compound; system; method; remark; result
clean r-TiO2(110); reaction H2S → SH* + H* (dissociative adsorption), 1.15 nm² cell; r2SCAN+rVV10; sensitive to the slab's thickness; "Bader charge of reacting Ti (TS) 2.32 e; Bader charge of reacting O (TS) -1.12 e; Bader charge of reacting S (TS) -0.31 e; Bader charge of reacting H (TS) 0.40 e"
bare TiN(100); reaction Zr(NMe2)4 → Zr(NMe2)3* + NMe2* (dissociative adsorption), 1.16 nm² cell; r2SCAN+rVV10; "crowded by its periodic images; its electronic state is in doubt"; "Bader charge of reacting Ti (TS) 1.86 e; Bader charge of reacting Zr (TS) 2.10 e; Bader charge of reacting N (TS) -1.20 e"